bare α-quartz SiO2(0001), closed by siloxane bridges, band of the rock of CH3 bonded to C (mixed with the rock of CH2 bonded to C and N; the lower in wavenumber of 2 such; 2 modes per cell) at the reacting site after the step Hf(NEtMe)4 → Hf(NEtMe)3* + NEtMe*, A_cell = 1.4 nm² by r2SCAN+rVV10 (remark: such values missed their lab check in r2SCAN+rVV10; the product may have lower forms) → harmonic wavenumber (intensity-weighted mean) 795 cm-1, harmonic wavenumber with D in place of H 588 cm-1